bilayer of α-In2Se3-type In2S3 (fourfold side up) on α-In2Se3-type In2S3 (fourfold side down) in AbBcA AcBbA stacking, with +4% biaxial strain applied, stacking notation starts at the bottom, capitals mark anions / LDA (remark: not checked against measurements) / E − E(AbBcA BaCcB): 117.74 meV per unit cell / interlayer separation measured between the facing planes of atoms: 3.685 angstrom